Formula  Symmetry  Theory  Calculated bandgap [eV]
ordered Cs0.5K0.5MoF3  F-43m  r²SCAN+U  1.10
SiF4 (silicon(IV) fluoride)  I-43m  HSE06+D3  10.31